First-principles data

BaNiSi (space group Cmce, orthorhombic), (001) surface, film thickness 7.5 Å; r²SCAN+rVV10; surface energy 1.33 J/m²
Ge2AlTaO6, Cu substituting for Ge in a sheet, 1 in 6; GGA-PBEsol; substitution energy 2.49 eV